Calculated properties

compound & symmetry & system & functional & remark & result \\
\hline
Ni$_{5}$O$_{8}$ & R$\bar{3}$m & (10$\bar{1}$7) face & r2SCAN+U+rVV10 & may be polar & γ$_{surf}$ 1.53 J/m2 \\
InMgGd & P$\bar{6}$2m & (10$\bar{1}$0) face & r2SCAN+rVV10 & - & γ$_{surf}$ 1.31 J/m2 \\
CuLuSrS$_{3}$ & Cmcm & - & r2SCAN meta-GGA & - & volumetric mass density 5.54 g/cc; energy relative to competing phases -46 meV/atom; cohesive energy 5.05 eV per atom \\
ScSi$_{3}$ & Cmcm & (111) face & r2SCAN meta-GGA & - & γ$_{surf}$ 1.26 J/m2 \\